Computed values

Within r2SCAN molecular dynamics, the recoil ejection of MoCl from the surface of initially clean Mo(100) with 5.1 Cl atoms added per nm² (MoCl incl. shared ligands, outward surface-normal recoil of 8.187 eV (one trajectory), 9 Mo-Mo and 1 Cl-Mo surface bonds, Mo 2.12 Å below the top atom, 0.79 nm² cell, 0 K) is found to have a pull-back force on MoCl at 176.04 fs of 0.83 eV/Å and a pull-back force on MoCl at 229.62 fs of 0.40 eV/Å.